According to r2SCAN+rVV10//rev-vdW-DF2, ruthenium monosilicide (1 1 1) [Pm3̄m] (outer planes as cut: Ru/Si/Ru/Si at depths of 0.0/0.8/1.7/2.5 Å) (remark: not checked against measurements) has an E_surf (at mid-range chemical potentials) of 2.63 J m-2.